According to PET-OMAD-S (machine-learned potential), neutral H in an interstitial position in molybdenum mononitride in P6_3/mmc, hexagonal (Mo-rich limit, 32-atom supercell) has an energy of formation of 1.62 eV.
At the GGA-PBEsol level, a substitutional Cr impurity at the Mn site in Au1 Mn1 in Pm-3m, cubic (sublattice concentration 1/16) (remark: not the ground state) shows an electron spin polarization in an energy window around E_F of -40.71 % and a largest atomic spin magnetic moment of 3.823 μB.
Experiment gives unstrained La2O3 (P-3m1) a band gap of 6.0 eV (approximate). At the GGA-PBE level, hexagonal La2O3 in P-3m1 (under +1.5% of biaxial strain in the (0001) plane) shows a calculated largest energy gap near the Fermi level of 3.724 eV and a calculated E_LUMO − E_HOMO of 3.724 eV.
According to r2SCAN+D3(BJ), Pt3 S1 Se4 Te1 in Cm, monoclinic has a unit cell dimension a of 12.35 Å, a b of 3.751 Å and a unit cell dimension c of 8.407 Å.